formula & case & method & remark & result \\
\hline
a free-standing (-101) film of 8 cation layers cut from monoclinic (P21/c) HfO2 & with 5 H2O taken up on each face per 35 Å² cell & one-shot HSE06 on r2SCAN+rVV10 orbitals and geometries & not checked against measurements; some molecules are loosely bound and turn easily; sensitive to the arrangement of H; the k-mesh can miss a band edge & electron affinity (from the bulk band edge, face with the higher vacuum level) 1.05 eV; electron affinity (from the bulk band edge, face with the lower vacuum level) 0.95 eV \\
slab model of the orthorhombic Pca21 ZrO$_2$ (111) surface (free-standing, 5 cation layers) & polar direction c, 46 Å² surface cell with 2 F⁻ attached to the positive face and 2 O exchanged for F on the negative face & one-shot HSE06 on r2SCAN+rVV10 orbitals and geometries & not checked against measurements; the k-mesh can miss a band edge & electron affinity (from the bulk band edge, polarization's positive face) 1.77 eV; electron affinity (from the bulk band edge, polarization's negative face) 1.75 eV \\